DFT results

GGA-PBE run on CSnTi2 MAX phase finished: near-Fermi-level density of states (DOS, window half-width ≈ 0.2 eV) = 0.473 states/eV per atom
GGA-PBE run on C6Si5Sn (#156), (0001) biaxial strain, ε = -2.4% finished: a = 3.100 Å, c-axis length = 15.77 Å, mass per unit volume = 4.192 g/cc, average nearest-neighbour interatomic distance = 1.897 Å, shortest bond length from Si to its first coordination sphere = 1.847 Å, maximum first-shell Si–neighbour separation r_max = 1.901 Å